First-principles data

Compound, Case, Functional, Remark, Result
wurtzite Al0.67Sc0.33N with Y on 12.5% of the cation sites, "stress-free, one quasi-random Al26Sc16Y6N48 cell", LDA, not checked against measurements, lattice constant a 3.352 Å; lattice constant c 4.902 Å
wurtzite-structure GaN containing 12.5 at.% zinc and 12.5 at.% silicon relative to total cations, "0 GPa, Ga₃₆Zn₆Si₆N₄₈ quasirandom supercell, single configuration", LDA, not checked against measurements, lattice constant a 3.131 Å; lattice constant c 5.109 Å
rock-salt phase of GaN containing 4.17 at.% Be (cation basis) and 4.17 at.% O (anion basis), "0 GPa, Ga₄₆Be₂N₄₆O₂ quasirandom supercell, single configuration", r2SCAN, not checked against measurements, lattice constant a 4.216 Å
polar orthorhombic (Pca21) ZrO2 with S on 6.25% of the anion sites, "variable-cell relaxation to zero stress, Zr₃₂O₆₀S₄ supercell", HSE06, not checked against measurements, lattice constant a 5.317 Å; lattice constant b 5.143 Å; lattice constant c 5.105 Å
In-doped zinc-blende Ga₀.₇₅Sc₀.₂₅N (16.7% of cations replaced), "0 GPa, Ga₂₈Sc₁₂In₈N₄₈ quasirandom supercell, single configuration", LDA, not checked against measurements, lattice constant a 4.621 Å
polar orthorhombic (Pca21) ZrO2 with Ge on 6.25% of the cation sites and uncompensated vacancies on 3.12% of the O sites, "stress-free, one quasi-random Zr30Ge2O62 cell", PBEsol, not checked against measurements, lattice constant a 5.269 Å; lattice constant b 5.040 Å; lattice constant c 5.097 Å
wz-Ga₀.₇₅Sc₀.₂₅N containing compensating V_cation (2.08% of cation sites) and V_N (2.08% of N sites), "0 GPa, Ga₃₅Sc₁₂N₄₇ quasirandom supercell, single configuration", r2SCAN, -, lattice constant a 3.278 Å; lattice constant c 5.223 Å
NaCl-type MgO, "commensurate (001) film on TiN, space group I4/mmm, indexed on the pseudocubic cell with a ≤ b", LDA, not checked against measurements; functionals give different space groups, lattice constant a 4.174 Å; lattice constant b 4.174 Å; lattice constant c 4.155 Å; volume per formula unit 18.09 Å³